{"formula": "rock-salt MgO", "case": "platinum at the magnesium position (Pt_Mg), total spin moment of 1 μB in the -1 charge state and 0 μB in the -2 charge state", "xc": "HISS + one-dimensional multiphonon theory with HSE06 coupling", "remark": "the carrier changes its orbital on the way; one vibration describes it poorly; such values missed their lab check badly, and real capture can be far faster", "electron trapping cross-section at 300 K, direct multiphonon mechanism, trap charge -1 before capture [cm²]": 7.7e-22}
{"formula": "α-Al2O3", "case": "vacancy-gallium pair (Va_O–Ga_Al), charge +1, spin 1/2, about C1 symmetry, nucleus: Al with 5 O at 1.78 to 1.96 Å, 2.88 Å from the atom with the most spin", "xc": "PBEsol on HSE06 geometries", "remark": "this charge is never the stable one", "e²qQ/h of ²⁷Al [MHz]": 5.39, "atomic spin population (Voronoi partitioning) [electrons]": 0.075}
{"formula": "missing arsenic atom with 2 added fluorine atoms near the interface of Al2O3 with the cation-terminated In0.5Ga0.5As(001) substrate", "case": "depth 2.0 Å in In0.5Ga0.5As from interface 1, upper cation-terminated In0.5Ga0.5As(001)/Al2O3 interface", "xc": "TASK", "remark": "one site in one model; a metastable level in HSE06; the same calculation in HSE06 missed its lab check", "thermodynamic charge transition level ε(0/-1) referenced to the In0.5Ga0.5As valence band maximum [eV]": 0.14}
{"formula": "HBr-adsorbed Cu2O(111) (surface density 9.7 HBr nm⁻², no preadsorbed species)", "case": "simulation cell with a 1.24 nm² cross-section parallel to the surface", "xc": "HSE06//r2SCAN+rVV10", "remark": "a rebuilt layer, which a real surface needn't reach", "HOMO level of the slab's upper half relative to vacuum [eV]": -6.21, "E_CBM − E_vac for the slab's top half [eV]": -3.59}
{"formula": "the reaction Cu(hfac)(cod)(g) + SiH4(g) → Cu(s) + SiH3OC(CF3)(CHC(CF3)(O))(g) + cod(g) + 1/2 H2(g)", "case": "cod: 1,5-cyclooctadiene, hfac: hexafluoroacetylacetonate", "xc": "ωB97M-V with measured sublimation enthalpies", "remark": "this method missed its lab check", "298 K reaction enthalpy [eV]": -0.34}
{"formula": "amorphous SiO2 with 4.1 OH per nm²", "case": "reaction O-H* + O-B(NMe2)2* → (O)2B(NMe2)* + HNMe2 (later ligand exchange; following O-H* + B(NMe2)3 → O-B(NMe2)2* + HNMe2; the grafted B is bonded to one O of the surface), 1.45 nm² cell", "xc": "r2SCAN+rVV10", "remark": "one patch of a glass that a learned potential made", "highest occupied level of the slab relative to the vacuum level after the reaction and removal of any gaseous product [eV]": -5.97, "position of the reacted slab's lowest empty electronic state relative to E_vac after release of any product gas [eV]": -1.84, "Δμ_⊥ per cell after the step vs. the surface before it (positive outward, any gas product removed) [e Å]": -0.19}
{"formula": "In-Ga-Zn oxide (amorphous, 4:1:1 metal atomic ratio)", "case": "102 O atoms, defect-free quenched configuration #6", "xc": "r2SCAN", "remark": "not checked against measurements; a learned potential made the glass", "standard deviation of the initial-state O 1s core-level shift across atoms [eV]": 0.33, "most negative deviation of the initial-state oxygen 1s binding energy from its mean [eV]": -0.81, "highest initial-state O 1s core-level shift (CLS) with respect to the atoms' mean binding energy [eV]": 0.69}
{"formula": "a free-standing (101) film of 6 cation layers cut from anatase (I41/amd) TiO2", "case": "2×1 cell, bare, doped with 2 Al for Ti and 1 O vacancy per 39 Å² cell, dopants in the middle layers", "xc": "LDA on r2SCAN+rVV10 geometries", "remark": "not checked against measurements", "solution energy (taking up corundum and giving off rutile TiO2) [eV per Al]": 0.991, "doping-induced change in vacuum-level offset (absolute value) [eV]": 0.15}
{"formula": "gaseous zirconium tetraiodide (ZrI4)", "case": "I atom (bonded to Zr; one of 4 alike), one molecule in free space", "xc": "all-electron r2SCAN ΔSCF on r2SCAN+rVV10 geometries", "remark": "its lab check passed, but lacked some of these elements", "I 3d5/2 core-level shift (CLS) from the line of I bound to H in gas-phase HI [eV]": -1.24}
{"formula": "H* on Ir(211) precovered with 2.2 hfac/nm²", "case": "1.82 nm² cell, hfac: hexafluoroacetylacetonate", "xc": "RPBE//rev-vdW-DF2", "remark": "the same calculation in rev-vdW-DF2 missed its lab check on clean surfaces; the clean surface's cell may differ in width", "ΔE_ads relative to the clean surface (positive = weaker adsorption) [eV]": 0.26}
{"formula": "IrSi", "sg": "Pnma", "case": "Ar migration by the interstitial mechanism, on the way Ar takes a site of Si and pushes that atom out, in the slowest direction, along [001]", "xc": "PBEsol + harmonic transition-state theory on rescaled r2SCAN geometries and vibrations", "remark": "not checked against measurements; the small cell strains the interstitial, raising its energy; the small cell strains the saddle, raising its energy; one saddle of the network is mostly a move of host atoms, with an assumed prefactor; a lower path may have been missed; most of the impurity would be trapped at vacancies, so a measured diffusivity would be lower", "log10 diffusivity (m²/s, T = 100 °C)": -46.8, "log10 diffusivity (m²/s, T = 400 °C)": -28.7, "log10 diffusivity (m²/s, T = 800 °C)": -20.3, "activation energy for diffusion from the Arrhenius slope at 400 °C [eV]": 3.02, "log10 D_0 (D_0 in m²/s, T = 400 °C)": -6.1}
{"formula": "reaction Ti(CH3NCH2)(N(CH3)2)* → Ti(N(CH3)2)* + CH3NCH2* on Al-terminated Al3Ti(110) precovered with 8.6 C per nm²", "case": "1.4 nm² of surface per periodic cell", "xc": "harmonic transition-state theory on RPBE//rev-vdW-DF2", "remark": "the surface itself rearranges; the layer rearranges into a higher form than its reference, and a lower one may exist; the layer has a lower arrangement that the search missed; the barrier may be too high, as the path starts above the reactants' lowest state; may include a further rebuilding of the surface", "log10 of the forward rate constant in s⁻¹ at 200 °C": -2.8, "log10 of the forward rate constant in s⁻¹ at 300 °C": 0.1, "log10 of the forward rate constant in s⁻¹ at 400 °C": 2.1}
{"formula": "hydrogen interstitial defect in amorphous In-Sn-Zn oxide of metal composition In:Sn:Zn = 4:1:1", "xc": "HSE06", "remark": "a learned potential made the glass; not checked against measurements; the RPA puts such levels lower in energy", "standard deviation σ of the site-resolved (+1/-1) charge-state transition levels (hydride centers only at charge -1) [eV]": 0.20}
{"formula": "In-Ga-Zn oxide (amorphous, 1:3:6 metal atomic ratio)", "case": "Zn atom (bonded to 4 O; 3.39 Å from the defect) at an O vacancy holding one H (charge +1; as H on metal; the missing O was bonded to 1 In, 1 Ga and 2 Zn; nearest metals Zn at 1.9 Å, Zn at 2.0 Å, Ga at 2.4 Å, In at 2.4 Å and Zn at 2.9 Å)", "xc": "r2SCAN", "remark": "not checked against measurements; a learned potential made the glass; without the cell's charged background, about 0.2 eV higher per unit of positive charge; with the core hole its sign may differ", "Zn 1s binding energy shift without final-state effects, relative to the Zn average in the defect-free film [eV]": -0.01, "defect-induced initial-state shift in the Zn 1s binding energy of the same atom [eV]": 0.25}
{"formula": "4H-SiC", "sg": "P63mc", "case": "Be on Si's site next to F on C's site, 4H polytype, charge 0, spin 1/2, on the hexagonal site of Si and the quasi-cubic site of C, about C1 symmetry, nucleus: Si with 4 C at 1.84 to 1.91 Å, 3.12 Å from the atom with the most spin", "xc": "r2SCAN on HSE06 geometries", "remark": "this charge is never the stable one", "atomic spin population (Voronoi partitioning) [electrons]": 0.015}
{"formula": "zinc-blende AlAs", "sg": "F-43m, cubic", "case": "vacancy-carbon pair (Va_As–C_As), charge 0, atom: Al with 1 C at 1.95 Å and 2 As at 2.46 Å, 1.9 Å from the defect", "xc": "r2SCAN ΔSCF", "remark": "such values missed their lab check, which had only other elements; one k-point can split like atoms by about 0.3 eV", "E_B(Al 2p) − E_B(Al 2p, perfect crystal) [eV]": 0.48, "initial-state term of ΔE_B(Al 2p) (defective minus perfect crystal) [eV]": 0.40, "screening contribution to the Al 2p binding-energy shift with respect to the pristine crystal [eV]": 0.08}
{"formula": "fluorine transfer to the surface (MoF5* → MoF4* + F*) on tetragonal MoSi2(112) with Si termination and an initial Si adatom density of 16.9 nm⁻²", "case": "1.24 nm² of surface per periodic cell", "xc": "r2SCAN+rVV10//rev-vdW-DF2", "remark": "the same calculation in rev-vdW-DF2 missed its lab check on clean surfaces' barriers; the layer has a lower arrangement that the search missed; the surface itself rearranges; counts from the reactant's rearranged layer; no saddle, as the path falls straight to the products; the top lies below the separated reactants or products", "E_max(proposed path) − E(gas-phase reactant) [eV]": -2.10}
{"formula": "Ge dangling bond (backed by three O) after H addition, near the GeO2/Ge(001) interface", "case": "d_int = 3.6 Å (in a-GeO2, from interface #2)", "xc": "HSE06", "remark": "one site in one model", "net spin moment, q = 0 [μ_B]": 0.00}
{"formula": "a Si dangling bond (backed by three Si) with added S near the interface of HfO2 on Si(001)", "case": "0.6 Å into the Si from interface 1, the upper (001) face of Si against HfO2", "xc": "r2SCAN", "remark": "one site in one model; one charge is only metastable; a lower structure may be missing; the passivant also bonds to other atoms; the defect moves or rebonds away from this site; a nearby site is lower; a lower state of another sort isn't counted; includes a wider rearrangement of the stack; the same calculation in HSE06 missed its lab check", "defect level (+1/0) above E_V of silicon [eV]": -0.68}
{"formula": "reaction Ru(Cp)* + H* → Ru* + CpH* on Al/Ru-terminated RuAl(110)", "xc": "harmonic transition-state theory on optB88-vdW//rev-vdW-DF2", "remark": "the same calculation in rev-vdW-DF2 missed its lab check on barriers; only an estimate, as no saddle converged", "log10 of the forward rate constant in site⁻¹ s⁻¹ at 200 °C and unit coverages": -13.4, "log10 of the forward rate constant in site⁻¹ s⁻¹ at 300 °C and unit coverages": -8.9, "log10 of the forward rate constant in site⁻¹ s⁻¹ at 400 °C and unit coverages": -5.8, "log10 of the reverse rate coefficient in s⁻¹ per surface site at 300 °C, for unit coverages of the reacting species": 3.5}
{"formula": "decomposition of HCOOH* to CHOH* + O* over Ru(0001) in the presence of coadsorbed cyclopentadienyl (Cp) at 1.3 nm⁻²", "case": "1.59 nm² of surface per periodic cell", "xc": "harmonic transition-state theory on rev-vdW-DF2", "remark": "this method missed its lab check on clean surfaces' barriers; an adsorbed state may be short-lived", "log10 of the reverse rate coefficient in s⁻¹ per surface site at 300 °C, for unit coverages of the reacting species": 1.0}
{"formula": "wurtzite InN", "sg": "P63mc", "case": "As on N's site, neutral, 1e20 defects/cm³", "xc": "PBEsol (partly with r2SCAN force constants) + T-matrix and Boltzmann transport", "remark": "the same calculation in r2SCAN missed its lab check; the host's gap nearly or wholly closes in this functional", "mode-averaged phonon-defect scattering rate at 0.5 THz with only the interatomic force constants (IFCs) perturbed [ns⁻¹]": 0.021, "mode-averaged phonon-defect scattering rate at 1 THz with only the interatomic force constants (IFCs) perturbed [ns⁻¹]": 0.50, "mode-averaged phonon-defect scattering rate at 1.5 THz with only the interatomic force constants (IFCs) perturbed [ns⁻¹]": 6.4, "mode-averaged phonon-defect scattering rate at 2 THz with only the interatomic force constants (IFCs) perturbed [ns⁻¹]": 92, "mode-averaged phonon-defect scattering rate at 3 THz with only the interatomic force constants (IFCs) perturbed [ns⁻¹]": 53, "mode-averaged phonon-defect scattering rate at 4 THz with only the interatomic force constants (IFCs) perturbed [ns⁻¹]": 42}
{"formula": "Hf at the Σ5 (001) twist grain boundary in bcc Mo", "case": "one solute atom per 0.99 nm²", "xc": "PBEsol", "remark": "the same calculation in r2SCAN missed its lab check", "lowest segregation energy, referenced to a substitutional site in bulk Mo (negative values favour segregation) [eV]": -0.39}
{"formula": "HfZrO4", "sg": "Pc", "case": "Ga on Hf's site next to N on O's site, polar orthorhombic phase, Hf and Zr in alternate (001) planes, charge +2, on the O site with 2 Hf at 2.12 to 2.24 Å and 2 Zr at 2.15 to 2.26 Å, atom: N with 2 O at 1.44 to 1.47 Å, 1 Ga at 1.96 Å and 2 Zr at 2.44 to 2.84 Å, part of the defect", "xc": "PBEsol ΔSCF on r2SCAN geometries", "remark": "such values missed their lab check", "N 1s BE shift referenced to the nitrogen-on-oxygen defect with charge -1 [eV]": 6.10}
{"formula": "gaseous WCl5(NMe3)", "case": "name: pentachloro(trimethylamine)tungsten", "xc": "ωB97X-D3(BJ)", "largest chlorine–tungsten–nitrogen bond angle [degrees]": 176}
{"formula": "a free-standing (001) film of 6 cation layers cut from monoclinic (P21/c) ZrO2", "case": "with 3 H2O taken up on each face per 27 Å² cell", "xc": "r2SCAN+rVV10", "remark": "not checked against measurements", "mean bond length of surface oxygen with 3 cation neighbours [angstrom]": 2.09, "average net atomic charge (Bader) of surface oxygen with 3 cation neighbors [e]": -1.30, "mean cation–OH bond distance for 1-fold coordinated OH at the surface [angstrom]": 2.16, "mean QTAIM charge of surface OH with 1 nearest-neighbour cation [e]": -0.70, "average metal–OH bond length of surface μ_2-OH [angstrom]": 2.16, "average net charge from Bader analysis of surface OH attached to 2 metal centers [e]": -0.68}
{"formula": "[Mg(C2H3O2)(OH)(H2O)4] dissolved in water", "case": "octahedral, singlet, ligand bound by 1 carboxyl O; ligand, in any protonation state: acetate", "xc": "ωB97M-V/SMD//B3LYP-D4 with no outer waters", "intrinsic atomic orbital partial charge on magnesium [e]": 1.64, "intrinsic atomic orbital (IAO) charge of the acetato ligand [e]": -0.83, "mean IAO partial charge on the H₂O ligands [e]": 0.02, "hydroxide ligand IAO charge [e]": -0.90, "maximum hydrogen IAO charge [e]": 0.428}
{"formula": "amorphous In-Ga mixed oxide with a molar In-to-Ga ratio of 1:2", "case": "In atom (with a share of the trapped electrons; neighbours O at 2.19, 2.20 and 2.46 Å; nearest metal In at 3.01 Å; 2.85 Å from the defect) at interstitial H (charge -1; as a hydroxyl; nearest metals Ga at 2.5 Å, Ga at 2.6 Å, In at 2.9 Å, In at 3.1 Å and Ga at 3.3 Å)", "xc": "LAK ΔSCF on r2SCAN geometries", "remark": "not checked against measurements; a learned potential made the glass; it may ionize in a larger cell; metals trap two of the electrons, and in HSE06 such forms are almost never as stable as charge +1; without the cell's charged background, about 0.2 eV higher per unit of positive charge", "In 3d core-level binding energy shift relative to the In average in the defect-free film [eV]": -0.68}
{"formula": "wurtzite AlN", "sg": "P63mc", "case": "interstitial Ni, charge +1, 1 unpaired electron, no free-carrier scattering, 1e20 defects/cm³", "xc": "HSE06 (partly with r2SCAN force constants) + T-matrix and Boltzmann transport", "remark": "the same calculation in r2SCAN missed its lab check on dopants that give free carriers; the defect's scattering is probably a little low; leaves out scattering by the defect's spin or reorientation", "mode-averaged phonon-defect scattering rate at 2 THz with only the interatomic force constants (IFCs) perturbed [ns⁻¹]": 3.1, "mode-averaged phonon-defect scattering rate at 3 THz with only the interatomic force constants (IFCs) perturbed [ns⁻¹]": 26, "mode-averaged phonon-defect scattering rate at 4 THz with only the interatomic force constants (IFCs) perturbed [ns⁻¹]": 110, "mode-averaged phonon-defect scattering rate at 6 THz with only the interatomic force constants (IFCs) perturbed [ns⁻¹]": 89, "mode-averaged phonon-defect scattering rate at 8 THz with only the interatomic force constants (IFCs) perturbed [ns⁻¹]": 120, "mode-averaged phonon-defect scattering rate at 12 THz with only the interatomic force constants (IFCs) perturbed [ns⁻¹]": 140}
{"formula": "amorphous In-Ga-Zn oxide (In:Ga:Zn = 2:3:1)", "case": "Ga atom (bonded to 5 O; 2.92 Å from the defect) at an O vacancy holding one H (charge -1; as H on metal; the missing O was bonded to 2 In, 1 Ga and 1 Zn; nearest metals In at 1.7 Å, Zn at 2.2 Å, Ga at 2.3 Å, In at 3.1 Å and Ga at 3.4 Å)", "xc": "HSE06 on r2SCAN geometries", "remark": "such values missed their lab check; a learned potential made the glass; it may ionize in a larger cell; metals trap two of the electrons, and in HSE06 such forms are almost never as stable as charge +1", "gallium-71 quadrupolar coupling C_Q [MHz]": 12.3}
{"formula": "HF + Ge(GeH3)(OGeH3)3 reaction yielding GeF(OGeH3)3 + GeH4 in water", "case": "undissociated solutes at 1 mol L⁻¹ in pure water, no explicit solvent molecules", "xc": "r2SCAN-D4/SMD//B3LYP-D4", "remark": "checked against only a few measurements; the continuum hydrates HF too weakly", "reaction Gibbs energy Δ_rG at 25 °C [kJ mol⁻¹]": -41.0}
{"formula": "additional C atom in a-TiN", "case": "in one cell, at the highest saddle of the easiest endless path, with nearby atoms N 1.44, Ti 2.00, Ti 2.08, Ti 2.24, Ti 2.26, Ti 2.35 Å away", "xc": "r2SCAN", "remark": "a learned potential made the glass", "QTAIM charge on C [e]": -0.82, "est. partial vol. of C [Å3]": 12.3, "displacement of the most displaced host atom (Ti) [angstrom]": 0.69}